Simulation summary

Task: estimate the r²SCAN+rVV10 result for Ni₂Sc₂Ge (Immm, #71).
Answer: calculated band-gap energy 0.00 eV